DFT results

Formula & System & Method & Remark & Result \\
\hline
bare α-quartz SiO2(0001), closed by siloxane bridges & etch step (*O)3SiF + H2O(g) → (*O)2SiF(OH) + *OH (H2O breaking the Si-O back bond; once the site has reacted with 1 HF), 1.44 nm² cell & r²SCAN+rVV10 & this method missed its lab check on barriers & activation barrier (from the adsorbed state) 1.31 eV; transition-state energy (relative to the separated reactants) 0.99 eV; reverse barrier 0.94 eV; overall barrier (largest rise from any state to a later one) 1.31 eV \\
a-SiOₓ (x = 1.75, Si$_{40}$O$_{70}$ model) & reaction Si-O + HCl → Si-Cl + H-O of one molecule with one Si-O bond, at the bond giving the lowest saddle point located & r²SCAN+rVV10 & barely checked against measurements; the glass is a bond-switching model; probably about 0.2 eV too low, to judge by coupled cluster on molecules & activation barrier (from the molecule's lowest state beside the bond) 0.59 eV \\